{"formula": "ordered GaAs0.4Sb0.6", "sg": "I-4m2", "xc": "GW (G0W0 from r²SCAN)", "calculated smallest valence-to-conduction band gap at the same k-point [eV]": 0.958}